According to r²SCAN, LiMoP (lithium molybdenum phosphide) (Pmmn, no. 59) has a formation enthalpy of -0.6 eV per atom.
According to r²SCAN+rVV10, Mg9Sb2AsN3 (P-3m1) has a formation enthalpy of -0.8 eV per atom.
At the r²SCAN+rVV10 level, RbBiS2 (rubidium bismuth sulfide) (R-3m, no. 166) shows a formation enthalpy of -0.9 eV per atom.
At the r²SCAN level, CaO (P4/mmm) shows a formation enthalpy of -3.1 eV per atom. Measurements on CaO (cubic, Fm-3m) find a formation enthalpy of -635.1 kJ/mol (298 K).
At the r²SCAN level, Sr3Al2Mo3O6N6 (Ia-3, no. 206) shows a formation enthalpy of -1.8 eV per atom.
According to r²SCAN, CrZrNb10Te16 (Pm) has a formation enthalpy of -0.6 eV per atom.
At the r²SCAN+U level, GeMoO4 (P2/c, no. 13) shows a formation enthalpy of -1.9 eV per atom.
According to PBE0, Ca15Rh(O2)16 (I4/mmm, no. 139) has a formation enthalpy of -1.8 eV per atom.
At the r²SCAN level, intermetallic LiZrCu4 (F-43m, no. 216) shows a formation enthalpy of -0.1 eV per atom.
According to r²SCAN+rVV10, Ga4SnSb2Se (I-42m, no. 121) has a formation enthalpy of -0.2 eV per atom.
According to GGA-PBEsol, intermetallic BaCu2Ga (R-3m, no. 166) has a formation enthalpy of -0.2 eV per atom.
According to optB88-vdW, Ta8Nb8InSe6S (P4mm, no. 99) has a formation enthalpy of -0.5 eV per atom.
At the r²SCAN level, Na2PdPtCuAg (Cm, no. 8) shows a formation enthalpy of -0.2 eV per atom.
According to r²SCAN+rVV10, tetragonal CsN3 (I4/mcm, no. 140) has a formation enthalpy of -0.3 eV per atom. As measured, it has a formation enthalpy of -4.7 kcal/mol (298 K).
At the r²SCAN level, SnB3O6 (Pa-3, no. 205) shows a formation enthalpy of -2.2 eV per atom.
According to r²SCANh, Na11AgBiNb3O16 (Cm, no. 8) has a formation enthalpy of -2.1 eV per atom.